Formula, Space group, Theory, in-plane strain for the best match to the ZnO(0001) substrate without symmetry breaking [%], MCIA on ZnO(0001) (mismatch ≤ 2%) [Å²], Epitaxial strain on ZnO(0001) (best simple symmetry-preserving lattice match) [%], Epitaxial strain on ZnO(0001) (best simple match) [%]
cubic InY₃N, #221, r2SCAN, 4.9, 118, 4.9, 4.9